First-principles data

- TaCrPt14 in P4/mmm: r2SCAN Cr spin moment magnitude (with SOC) 3.03 μB
- YPd4Au3 in Pmma: r2SCAN modulus of elasticity in shear 39.4 GPa, E 109 GPa, Poisson's ratio ν 0.38, density ρ 13.4 g/cm^3, bulk modulus B 145 GPa, universal elastic anisotropy index 0.48
- YZrRu in P-62m: r2SCAN mean Bader charge on yttrium atoms 1.50 e, mean Bader charge on zirconium atoms 0.99 e, mean Bader charge on ruthenium atoms -2.49 e
- Cu2PtSn in Pmmn: r2SCAN Vzz at the Cu nucleus 2.11 ×10²¹ V/m², EFG asymmetry parameter η at the Cu site 0.95, magnitude of CQ(Cu) 11.2 MHz, maximum copper nuclear quadrupole resonance (NQR) frequency 6.40 MHz, Vzz at the Sn nucleus 5.12 ×10²¹ V/m², EFG asymmetry parameter η at the Sn site 0.52
- Cs2Ti(IO3)6 in R-3: r2SCAN energy separation between the two highest valence bands 0.14 eV
- TiPd8Al2 in Immm: r2SCAN L* 83, a* value 0.00, yellowness (b*) -2, metric chroma C*ab 2
- C28H30N4O14S2 in P-1: r²SCAN+rVV10 mean Bader atomic volume of carbon 9.8 Å³, mean Bader atomic volume of hydrogen 4.4 Å³, mean Bader atomic volume of oxygen 17.7 Å³, mean Bader atomic volume of nitrogen 12.3 Å³, mean Bader atomic volume of sulfur 5.1 Å³
- Cs3Ge2Br7 in I4/mmm: r²SCAN+rVV10 shifted to the HSE06 gap ordinary refractive index at 589 nm 2.89, index of refraction for c-polarized light (589 nm) 2.30
- Ta2ZnAl3 in P63/mmc: r2SCAN DOS(EF) (with SOC) 0.32 per eV per atom, atomisation energy per atom including spin-orbit effects 4.86 eV/atom
- Y2In3Sn in Pmm2: r2SCAN DOS(EF) (with SOC) 0.34 per eV per atom
- Nb2WCr in P4/mmm: r2SCAN density ρ 11 g/cm^3
- W5RuPt4 in P4/mmm: r2SCAN ρ × λ (worst axis) 44.7 ×10⁻¹⁶ Ω m²
- Rb2LiSrCl5 in Cmc21: r²SCAN+rVV10 hole mass along the a-axis 5.4 m_e, hole eff. mass (c direction) 15 m_e
- ScCo2B4 in Immm: r2SCAN mean Bader atomic volume of scandium 8.3 Å³, mean Bader atomic volume of cobalt 9.9 Å³, mean Bader atomic volume of boron 8.1 Å³
- YZn4 in I4/mmm: r2SCAN L* 76, a* value 12, yellowness (b*) 8, metric chroma C*ab 15
- Pt3Al2 in P-3m1: r2SCAN per-atom electron population of the occupied Pt(5d) states 9.1, platinum 5d band centre (filled states only, Fermi level at zero) -4.19 eV, per-atom electron population of the occupied Al(3p) states 2.2, aluminum 3p band centre (filled states only, Fermi level at zero) -5.00 eV
- In7Sb in Fm-3m: r2SCAN (remark: elastically unstable) C11 39.7 GPa, C12 43.8 GPa, C44 8.2 GPa
- In in P63/mmc: r2SCAN mean Bader atomic volume of indium 26.3 Å³
- TlCuMn2Cl6 in C2/c: r²SCAN+U+rVV10 formation energy -1.2 eV/atom
- YbPuO4 in R-3m: r²SCAN+U μ_Yb -0.91 μB, μ_Pu 2.91 μB
- MnIn2Zr2S6 in C2/m: r2SCAN volume per atom 24 Å³ per atom
- C16H12I2 in R-3m: r²SCAN+rVV10 mean Bader atomic volume of carbon 9.0 Å³, mean Bader atomic volume of hydrogen 6.9 Å³, mean Bader atomic volume of iodine 53.0 Å³
- La6PtIn3 in Pnnm: r2SCAN per-atom electron population of the occupied In(5s) states 1.2, indium 5s band centre (filled states only, Fermi level at zero) -5.18 eV, per-atom electron population of the occupied In(5p) states 2.1, indium 5p band centre (filled states only, Fermi level at zero) -1.15 eV
- C10H12Br4Cl2CuN2O in P-1: r²SCAN+rVV10 net spin moment 0.0 μ_B/atom
- Zr4Sn in Imma: r2SCAN unscreened plasma energy of the conduction electrons 2.09 eV, unscreened plasma energy (minimum over polarisation directions) 1.59 eV, first (lowest) plasmon energy 16.47 eV, negative of the ratio of the real to the imaginary part of the permittivity at 633 nm 0.02, absorptance averaged over the solar spectrum in the opaque limit 41 %, visible transmittance T_vis at a film thickness of 10 nm 24 %
- LaMg7Zn5 in Imm2: r2SCAN first-neighbor distance r(Zn–Zn) 2.70 Å, minimum Mg–Zn interatomic distance 2.79 Å, first-neighbor distance r(Mg–Mg) 2.90 Å, minimum La–Mg interatomic distance 3.33 Å
- PN2H in P2/c: r2SCAN C11 128 GPa, C12 14.6 GPa, C13 1.7 GPa, C22 195 GPa, C23 12.2 GPa, C33 182 GPa
- Ra2SrUO6 in P21/c: r2SCAN minimum U–O interatomic distance 2.09 Å, minimum Sr–O interatomic distance 2.47 Å, minimum Ra–O interatomic distance 2.78 Å
- PbCd3(CO3)4 in R32: r2SCAN Vzz at the Pb nucleus -8.20 ×10²¹ V/m², EFG asymmetry parameter η at the Pb site 0.00, Vzz at the Cd nucleus -1.83 ×10²¹ V/m², EFG asymmetry parameter η at the Cd site 0.32
- TaB3 in C2/m: r2SCAN absorptive part of the interband relative permittivity at 3 eV 13, absorptive part of the interband relative permittivity at 5 eV 10
- Ce2NSCl2 in Pmc21: HSE06 largest unsigned sphere-projected magnetic moment among cerium sites 0.69 μB, largest unsigned sphere-projected magnetic moment among nitrogen sites 0.31 μB
- LiBa2B5O10 in P21/m: r2SCAN per-atom electron population of the occupied Ba(5p) states 5.9, centre of gravity of the occupied Ba 5p states with respect to the top of the valence band -10.24 eV, per-atom electron population of the occupied B(2p) states 1.1, centre of gravity of the occupied B 2p states with respect to the top of the valence band -4.92 eV, per-atom electron population of the occupied O(2p) states 5.0, centre of gravity of the occupied O 2p states with respect to the top of the valence band -2.73 eV